We ran r2SCAN on the F-Mn pair (F(N)–Mn(Ga)) in wurtzite GaN (Cs-symmetric defect, net charge +2) and found that its average F–Ga bond length over 3 bonds to the defect F is 2.163 angstrom and its total magnetic moment (spin contribution) is 4 μ_B.